Q: What does r2SCAN with HSE06 band edges give for the Vac(Zn) defect in Zn4BeS5 (I-4m2, tetragonal) (crystallographic site 4e, x/a = 0, y/b = 0, z/c = 0.2) (remark: further charges may be stable)?
A: The PL FWHM (300 K, electron capture, initial charge -1) is 0.34 eV.

Q: What does r2SCAN give for dichromium phosphide (Cr2P) (P-62m, hexagonal)?
A: The magnetic moment is 0.32 Bohr magnetons per atom.

Q: What does r2SCAN give for a random alloy of YScO3 (Ia-3)?
A: The atomic volume is 13.4 Å³/atom.

Task: estimate the r2SCAN with HSE06 band edges result for the Vac(O) defect in rubidium lithium molybdate (RbLiMoO4) (Cc, monoclinic) (Wyckoff site 4a, x = 0.12, y = 0.06, z = 0.78).
Answer: number of unpaired spins in charge state +2 0.00, number of unpaired spins in charge state 0 0.00 and number of unpaired spins in charge state -1 1

Task: estimate the r2SCAN with HSE06 band edges result for the F(i) defect in SrTaF7 (P2_1/m, monoclinic) (remark: further charges may be stable).
Answer: number of unpaired spins in charge state 0 1 and number of unpaired spins in charge state -1 0.00

Q: What does r2SCAN+rVV10 with HSE06 band edges give for the Te(Se) defect in ordered CdTe0.75Se0.25 (Pmm2, orthorhombic) (optimal growth conditions for forming the defect)?
A: The formation energy at the VBM for charge state 0 is -0.06 eV.

Task: estimate the r2SCAN result for the (111) HfSb surface (P2_13, cubic) (top layer Sb, then 3 Hf).
Answer: work function φ 4.32 eV

Task: estimate the r2SCAN with HSE06 band edges result for the Cu(Cd) defect in wurtzite-stannite copper cadmium germanium sulfide (Pmn2_1, orthorhombic) (optimal growth conditions for forming the defect).
Answer: formation energy at the VBM for charge state 0 0.92 eV and formation energy at the VBM for charge state -1 1.01 eV

Task: estimate the r2SCAN result for the Si(Ga)–Al(Ga) center in monoclinic gallium(III) oxide.
Answer: ΔE relative to the closest pair (lowest found, q = +1, d = 4.47 Å) 0.00 eV

Task: estimate the r2SCAN result for an isolated Ta impurity in vanadium aluminum carbide MAX phase (P6_3/mmc, hexagonal) (remark: it replaces V).
Answer: solution energy E_sol at solute saturation 0.26 eV and solute relaxation volume 4.4 Å³ per solute atom

Task: estimate the r2SCAN result for Si hopping between interstitial positions in hafnia (HfO2) (Pca2_1, orthorhombic) (polar orthorhombic, +4 charge state).
Answer: migration energy barrier along the [0 0 1] direction 1.78 eV, upper-bound migration barrier for 2D percolation within the (0 1 0) plane 2.40 eV and upper bound for the barrier height of long-range 3-D migration 3.65 eV

Q: What does r2SCAN with HSE06 band edges give for the Ti(Ta) defect in Sr2RhTaO6 (I4/m, tetragonal) (remark: further charges may be stable)?
A: The (−/0) charge transition level above the VBM is 0.44 eV and the (−/0) charge transition level below the CBM is 2.58 eV.

Task: estimate the r2SCAN+rVV10 with HSE06 band edges result for the Ni(Cd) defect in zinc-blende cadmium selenide (F-43m, cubic).
Answer: (0/+) charge transition level above the VBM 0.15 eV and (0/+) charge transition level below the CBM 1.37 eV
When CdSe (P63mc) is measured, the defect level above the valence band is 0.32 eV (for Ni, donor (0/+), substitutional on cation site) and the defect level above the valence band is 0.3 eV (for Ni, single donor (0/+)).

Q: What does r2SCAN with HSE06 band edges give for the Zr(Sc) defect in calcite-type scandium borate (R-3c, rhombohedral) (optimal growth conditions for forming the defect)?
A: The formation energy at the VBM for charge state +1 is -3.76 eV, the formation energy at the VBM for charge state 0 is 1.56 eV and the formation energy at the VBM for charge state -1 is 8.21 eV.

Task: estimate the r2SCAN result for the (110) alpha-zinc sulphate surface (top layer O, then O and O, from the bulk band edges).
Answer: electron affinity χ 3.14 eV

Q: What does r2SCAN with HSE06 band edges give for the F(O) defect in La2ZnPdO6 (P2_1/c, monoclinic) (crystallographic site 4e, x/a = 0.34, y/b = 0.21, z/c = 0.05)?
A: The photoluminescence linewidth at 300 K for recombination of a valence-band hole with the defect in charge state 0 is 0.50 eV.

Q: What does r2SCAN give for a random alloy of V0.75Cr0.25B2 (P6/mmm)?
A: The atomic volume is 7.8 Å³/atom.

Q: What does r2SCAN+rVV10 give for La4ZrN4 (R-3m, rhombohedral)?
A: The exfoliation energy (E_exf) is 87.0 meV Å⁻², the energy cost per atom of exfoliating a layer is 104 meV per atom, the interlayer binding energy for an energetically more favourable stacking is 92.1 meV Å⁻², the monolayer density of states at the Fermi level is 0.40 per eV per atom and the work function of the layer is 3.29 eV.

Task: estimate the r2SCAN+rVV10 result for a random solid solution of Bi2Ge0.25Mn0.75Te4 (R-3m, rhombohedral).
Answer: average sphere-integrated spin moment magnitude per Mn atom 4.46 μ_B

Q: What does HSE06 give for the H(i)–Vac(Ge) center in zinc-blende Si0.5Ge0.5 (chemically ordered alloy) (remark: v_Ge–H_i(-2) can rearrange into a lower defect; v_Ge(-1) can rearrange into a lower defect)?
A: The binding energy of the complex ((Vac(Ge)–H(i))^{2-} from Vac(Ge)^{-} + H(i)^{-}, isolated defects minus complex) is 1.87 eV.

Q: What does RPA+ on r2SCAN's orbitals give for vacancy-mediated C diffusion on the N sublattice in aluminum nitride (AlN) (wurtzite, neutral) (remark: this method missed its lab check)?
A: The Em in the (0 0 1) plane is 5.08 eV.

Task: estimate the r2SCAN result for a (101)-oriented surface of cadmium germanium nitride (CdGeN2) (I-42d, tetragonal) (top layer a half layer of N, then Cd).
Answer: outward displacement of the outermost N atoms relative to the slab centre 0.09 Å

Q: What does r2SCAN+rVV10 give for the (010) In2SiF6 surface (Fmmm, orthorhombic) (top layer 2 F, then In2SiF2, from the bulk band edges)?
A: The electron affinity χ is 3.79 eV.

Task: estimate the r2SCAN result for the (101) Al2SiO surface (I-42d, tetragonal) (top layer a half layer of Al, then O).
Answer: surface energy γ 0.82 J m⁻²